Ni6CuNb (Cmmm, no. 65), at 2 GPa | r2SCAN+SOC | density of states within about 0.2 eV of the Fermi level: 1.023 states/eV per atom
TaSi (Cmcm, no. 63) | OFR2 | density of states within about 0.2 eV of the Fermi level: 0.510 states/eV per atom | mean Fermi velocity: 5.521 10⁵ m/s